Computed values

In₃N₂P (No. 8), [001]–[010] shear strain: +3.6%; MACE-MPA-0 (machine-learned potential); ΔE vs. the undeformed cell: 2.149 meV per atom; shearing stress: 1.019 GPa
WMoSe₃Te (No. 156), (0001) in-plane biaxial strain of -2.4%; PET-OMAD-S+D3(BJ) (machine-learned potential); ΔE vs. the undeformed cell: 16.51 meV per atom; mean in-plane normal stress in the tension-positive convention: -5.765 GPa
potassium fluoride (No. 225), ε = +1.5% along [111], all other strain components zero; GGA-PBEsol; ΔE vs. the undeformed cell: 0.318 meV per atom; uniaxial tensile stress (negative in compression): 0.766 GPa
Co₃Cu (No. 164), (112̄0) in-plane biaxial strain of +1.5%; MEAM (force field); ΔE vs. the undeformed cell: 4.899 meV per atom; mean in-plane normal stress in the tension-positive convention: 4.580 GPa
LuGaO3 (P63/mmc), -0.5% biaxial strain in the (0001) plane; LDA (remark: doubtful: it includes the strain energy of another functional's geometry); ΔE vs. the undeformed cell: -0.621 meV per atom
Ba₂ZrSnO₆ (No. 123), (110) in-plane biaxial strain of +1.2%; rigid-ion Morse (force field); ΔE vs. the undeformed cell: 4.331 meV per atom; mean in-plane normal stress in the tension-positive convention: 3.910 GPa
WMoN₂ (No. 25), (010) in-plane biaxial strain of -1%; SevenNet-0 (machine-learned potential); ΔE vs. the undeformed cell: 3.877 meV per atom; mean in-plane normal stress in the tension-positive convention: -6.096 GPa
InScO3 (C2/m), +1% biaxial strain in the (010) plane; PET-OMAD-S (machine-learned potential); ΔE vs. the undeformed cell: 2.151 meV per atom; mean in-plane normal stress in the tension-positive convention: 2.736 GPa
chalcopyrite MgSiN2 (I-42d), +3% uniaxial strain along [110]; PET-OMAD-S+D3(BJ) (machine-learned potential); ΔE vs. the undeformed cell: 4.576 meV per atom; uniaxial tensile stress (negative in compression): 4.574 GPa
LuRu₃C (No. 221), (110) in-plane biaxial strain of +2.4%; SevenNet-0 (machine-learned potential); ΔE vs. the undeformed cell: 12.52 meV per atom; mean in-plane normal stress in the tension-positive convention: 5.973 GPa
Hg₅Se₄Te (No. 119), +0.5% uniaxial strain parallel to [100]; MACE-MPA-0 (machine-learned potential); ΔE vs. the undeformed cell: 0.096 meV per atom; uniaxial tensile stress (negative in compression): 0.189 GPa
Cs₂Pb₂Br₃Cl₃ (No. 166), biaxially strained by +2% in the (0001) plane, cell otherwise fixed; rev-vdW-DF2; ΔE vs. the undeformed cell: 4.386 meV per atom; mean in-plane normal stress in the tension-positive convention: 0.839 GPa
Rb₂SBr₃I₃ (No. 160), [0001]–[11̄00] shear strain: +3%; LDA; ΔE vs. the undeformed cell: 0.177 meV per atom; shearing stress: 0.269 GPa
MoSSe, ultrathin sheet, +1% in-plane biaxial strain; GGA-PBEsol; ΔE vs. the undeformed cell: 2.563 meV per atom; avg. in-plane σ2D (tension > 0): 1.525 N/m
MnFeTe₂ (No. 164), +0.5% uniaxial strain parallel to [0001]; CHGNet 0.3.0 (machine-learned potential); ΔE vs. the undeformed cell: 0.114 meV per atom; uniaxial tensile stress (negative in compression): 0.403 GPa
Ge₃Si₅ (No. 25), (001) in-plane biaxial strain of +2%; PET-OMat-S (machine-learned potential); ΔE vs. the undeformed cell: 7.376 meV per atom; mean in-plane normal stress in the tension-positive convention: 2.699 GPa